Computed values

scandium tantalate (space group Cmc21, No. 36); DFT (r2SCAN) (remark: doubtful: the result may have an error that comes from the set-up or the analysis); ⟨dNN⟩ (Sc site, 9-fold coordination): 2.495 angstrom